Calculated properties

compound & case & theory & remark & result \\
\hline
the reaction MoH2Cp2* + H* → MoHCp2* + H2* on Mo(110) precovered with 11.4 H per nm² & 1.75 nm² cell & harmonic transition-state theory on optB88-vdW//rev-vdW-DF2 & the same calculation in rev-vdW-DF2 missed its lab check on clean surfaces' barriers; an adsorbed state may be short-lived; the barrier may be far too high, as the path may not begin at the reactant's lowest pose; may be too fast, as any rise to the separated fragments isn't counted & common logarithm of the rate constant of the forward reaction in s⁻¹ per site, at 200 °C and unit coverages -17.8; common logarithm of the rate constant of the forward reaction in s⁻¹ per site, at 300 °C and unit coverages -12.3; common logarithm of the rate constant of the forward reaction in s⁻¹ per site, at 400 °C and unit coverages -8.4 \\
reaction Ru(hfac)2* → Ru(hfac)* + hfac* on Ru(0001) & hfac: hexafluoroacetylacetonate & harmonic transition-state theory on r2SCAN+rVV10//rev-vdW-DF2 & the same calculation in rev-vdW-DF2 missed its lab check on barriers & log10(k$_{f}$/s⁻¹) at 200 °C 1.7; log10(k$_{f}$/s⁻¹) at 300 °C 3.9; log10(k$_{f}$/s⁻¹) at 400 °C 5.4; log10 of the reverse rate constant in s⁻¹ at 300 °C, per site at unit coverages 6.6 \\